Computed values

PBEsol run on B4N3As in Pmm2, orthorhombic, under biaxial strain of +1% in the (100) plane, other dimensions fixed finished: D(E) averaged from about 0.2 eV below to about 0.2 eV above EF = 0.053 states/eV per atom, strain-induced change in total energy = 2.958 meV atom⁻¹, mean in-plane stress σ∥ (positive = tensile) = 7.073 GPa
GLLB-SC run on ZrSn2S3Se3 in Cm, monoclinic finished: calculated Eg = 1.06 eV
PBE run on zincblende CdTe, -3% [111] uniaxial strain finished: strain-induced change in total energy = 4.826 meV atom⁻¹, σ_uniaxial (tensile > 0) = -1.406 GPa
PBEsol run on TaMo5N6 in C2/m, monoclinic finished: D(E) averaged from about 0.4 eV below to about 0.4 eV above EF = 0.431 states/eV per atom